BaSr2SnO [P4/mmm] was studied in GGA-PBEsol, where its transverse speed of sound in a polycrystal equals 2.559 km/s and its elastic Debye temperature equals 275.7 K.

Ti8Ni2CuAg [I4/mmm] was studied in MACE-MPA-0 (machine-learned potential), where its transverse speed of sound in a polycrystal equals 2.881 km/s and its elastic Debye temperature equals 385.5 K.

Eu2Se3S [Imm2] was studied in PET-OMat-S (machine-learned potential), where its transverse speed of sound in a polycrystal equals 1.634 km/s and its elastic Debye temperature equals 179.9 K.

Within PET-OMat-S (machine-learned potential), PtZnCo7 [Imm2] is found to have a transverse speed of sound in a polycrystal of 2.753 km/s and an elastic Debye temperature of 402.3 K.